Computed values

[optB88-vdW//rev-vdW-DF2] the reaction CuI* → Cu* + I* on Al-terminated θ-CuAl2(001) precovered with 6.2 C2H5 per nm², 1.46 nm² cell (remark: the same calculation in rev-vdW-DF2 missed its lab check on clean surfaces' barriers; the surface itself rearranges; the layer rearranges into a lower form than its reference; an adsorbed atom has sunk below the surface; the layer has a lower arrangement that the search missed; the barrier may be too high, as the path starts above the reactants' lowest state; the saddle has no imaginary mode on a rigid slab): reverse activation barrier from the separately adsorbed products = 0.80 eV